According to RPBE//r2SCAN+rVV10, a neutral N atom on Ge's site in Ge(001)-(2×1)-Cl surface (periodic surface cell, 1.28 nm²) (remark: r2SCAN+rVV10 missed its lab check; includes a rearrangement of the surface) has a ΔE_seg (L9 → L2), <0 favourable of -0.55 eV, a layer-9-to-layer-3 segregation energy, inter-row position, negative values favour segregation of 0.24 eV and a segregation energy from layer 9 to layer 4 (between dimer rows), negative if favorable of 0.19 eV.
At the HSE06-D3(BJ)//r2SCAN+rVV10 level, a neutral Te atom on Si's site in clean Si(001)-(2×1) surface with As as the topmost atomic layer (periodic surface cell, 2.36 nm²) (remark: r2SCAN+rVV10 missed its lab check) shows a ΔE_seg (L9 → L2), <0 favourable of -0.89 eV, a layer-9-to-layer-3 segregation energy, inter-row position, negative values favour segregation of -0.06 eV and an E_seg(9→6), negative = favourable of -0.02 eV.
According to rev-vdW-DF2//r2SCAN+rVV10, a neutral Bi atom on Si's site in clean Si(001)-(2×1) surface with P as the topmost atomic layer (periodic surface cell, 2.36 nm²) (remark: r2SCAN+rVV10 missed its lab check) has a ΔE_seg (L9 → L2), <0 favourable of -1.03 eV, a layer-9-to-layer-3 segregation energy, inter-row position, negative values favour segregation of -0.47 eV, a segregation energy from layer 9 to layer 4 (between dimer rows), negative if favorable of -0.31 eV, a segregation energy from the ninth to the fourth atomic layer (under a dimer row), negative if favourable of 0.29 eV and an E_seg(9→6), negative = favourable of -0.01 eV.
At the r2SCAN+rVV10 level, a neutral C atom on Si's site in clean Si(001)-2×1, strained by +1.5% in its plane (2.44 nm² cell) (remark: this method missed its lab check) shows a segregation energy L9 → L2, negative if segregation is favoured of -0.43 eV.
At the r2SCAN+rVV10 level, a neutral S atom on C's site in clean diamond(001)-2×1 (periodic surface cell, 1.01 nm²) (remark: this method missed its lab check; a carrier lies partly on the slab's underside; a structure isn't fully relaxed; its electronic state is in doubt; the reference's carrier lies at the surface, so it depends on that one's depth) shows a ΔE_seg (L9 → L2), <0 favourable of -6.12 eV.
According to RPBE//r2SCAN+rVV10, a neutral Bi atom on Ge's site in Ge(001)-(2×1)-H surface (periodic surface cell, 1.28 nm²) (remark: r2SCAN+rVV10 missed its lab check; a structure isn't fully relaxed) has a ΔE_seg (L9 → L2), <0 favourable of -0.21 eV.
At the r2SCAN+rVV10 level, a neutral Al atom on Ge's site in unpassivated, adsorbate-free Ge(001) surface, 2×1 (periodic surface cell, 1.28 nm²) (remark: this method missed its lab check) shows a ΔE_seg (L9 → L2), <0 favourable of -0.02 eV.